First-principles data

With r²SCAN, we obtain for SrO2 (Immm) a distance to the next valence band of 0.42 eV.